First-principles data

* monoclinic TaMoReSe6 (Cm, #8), 2D sheet, 2 layers: r²SCAN+rVV10 cleaving energy 0.38 J m⁻²
* trigonal YScCu2O4 (P-3m1, #164): PBEsol theoretical direct band gap 2.464 eV
* TaNb2W6Al3 (Immm): r²SCAN E_form 0.13 eV per atom
* orthorhombic Ti2MoGe6(001) surface (C222, #21), 13.4 Å film: r²SCAN density of states within about 0.2 eV of the Fermi energy 0.647 states/eV per atom
* FrZnI3 (Cmc21): PBEsol mean atomic volume 42.5 Å³ per atom
* trigonal hafnium molybdate (P-3m1, #164): r²SCAN+rVV10 mean atomic volume 15.0 Å³ per atom
* Rh3Sn7 (Im-3m), neutral Rh-on-Sn antisite (7-fold site), 40-atom cell: LDA density of states within about 0.4 eV of the Fermi energy 0.405 states/eV per atom
* Mg4Sc3Ag (P4/mmm), (110) surface, 7.4 Å film: HSE06 WF 3.85 eV